Calculated properties

Crystal & Case & Method & Remark & Result \\
\hline
free-standing HfO2 slab (parent phase: monoclinic P21/c, orientation: (-101), cation layers: 8) & at +1.5% biaxial strain, bare & one-shot HSE06 on r2SCAN+rVV10 orbitals and geometries & not checked against measurements; the k-mesh can miss a band edge & electron affinity (from the bulk band edge, mean of both faces) 1.51 eV \\
freestanding (110)-oriented cubic Fm-3m ZrO2 thin film with a thickness of 8 cation layers & with 3 H2O taken up on each face per 36 Å² cell & r2SCAN+rVV10 & not checked against measurements; the film left that phase as it relaxed, and what it became depends on the search & mean bond length of OH bound to 3 cations (at the surface) 2.31 Å; mean Bader charge of OH bound to 3 cations (at the surface) -0.71 e; mean Bader charge of H2O bound to no cations (at the surface) 0.00 e \\
the reaction AlH3(N(CH3)3)* → AlH2(N(CH3)3)* + H* on Cu(111) & - & harmonic transition-state theory on RPBE//rev-vdW-DF2 & it probably has a faster way to split & log10 of the forward rate constant in s⁻¹ (200 °C) 12.2; log10 of the forward rate constant in s⁻¹ (300 °C) 12.4; log10 of the forward rate constant in s⁻¹ (400 °C) 12.5; log10 of the backward rate constant in s⁻¹ (300 °C, per site at unit coverages) 11.2; log10 of the reaction probability per collision from the gas (300 °C) -0.4 \\
HNEtMe adsorbed on bare RuAl(110) & coverage 1.00 per nm², intact & rev-vdW-DF2 & the same calculation in r2SCAN+rVV10 missed its lab check & adsorption energy (negative if bound) -1.34 eV \\
Si–O bond cleavage in Si(OH)3-OSi(OH)3 (a cluster model of SiO2) by HF2⁻ in aqueous solution & 3 further explicit waters, etchant at 1 mol/L, associative path & PBE0-D3(BJ)/SMD//B3LYP-D4 & this method missed its lab check & Gibbs energy barrier at 25 °C (largest rise from the reactants or any minimum reached first) 51.3 kJ/mol; log10 of the Eyring rate per bond in s⁻¹ (25 °C, 1 mol/L of etchant) 3.8 \\
bare MgO(100) & etch step *MgBr + HBr(g) → *MgBr-Br + H (on 1 O) (HBr splitting its H-Br bond; once the site has reacted with 1 HBr), 1.41 nm² cell & HSE06-D3(BJ)//r2SCAN+rVV10 & not checked against measurements; a barrierless path may exist; a lower path may exist & activation barrier (from the adsorbed state) 0.29 eV; transition-state energy (relative to the separated reactants) -0.51 eV \\
*CH3C(CH2)(CH3)NH2 → *CH3C(CH)(CH3)NH2 + *H over Rh(111) & - & rev-vdW-DF2 & - & C-H distance in the transition state (breaking bond) 1.57 Å; magnitude of the transition state's imaginary frequency (rigid slab) 760 cm-1; net Bader charge on the adsorbate in the transition state -0.01 e; zero-point correction to the forward barrier -0.12 eV \\
gaseous Mo(OiPr)4 & - & ωB97M(2)//PBE0-D3(BJ) & a ground state's spin is unsure & energy of the singlet relative to the triplet -4.4 kJ/mol \\
Hf(NMe2)4 adsorbed on β-Si3N4(0001) with 6.0 NH2 and 6.0 NH per nm² & coverage 0.67 per nm², intact & rev-vdW-DF2//r2SCAN+rVV10 & not checked against measurements & adsorption energy (negative if bound) -0.75 eV \\
amorphous indium zinc oxide (In:Zn = 1:2 in atomic ratio) with interstitial hydrogen & 156-atom sample no. 3 & r2SCAN meta-GGA & a learned potential made the glass; the activation energy is too high, to judge by measurements & long-range migration barrier from the deepest site (charge +1) 1.50 eV \\
interstitial H near the interface of Hf0.5Zr0.5O2/SiO2 on Si(001) & 4.8 Å into the amorphous Hf0.5Zr0.5O2 from interface 2, the first interface of SiO2 with Hf0.5Zr0.5O2, bonded to 1 O at charge +1, bonded to 1 Hf + 2 Zr at charge -1 & TASK & one site in one model; one charge is only metastable; the same calculation in HSE06 missed its lab check & transition level above valence band of Si (+1/-1) -0.12 eV \\
one strontium atom on a suspended hexagonal BN single layer with a four-atom nanopore centred on a missing N site, its three neighbours also missing & where it lands & r2SCAN+rVV10 & - & Bader charge of Sr 1.65 e; Hirshfeld moment of Sr 0.00 μB; net spin moment 0 μB; shortest Sr-N distance 2.57 Å; shortest Sr-B distance 2.88 Å \\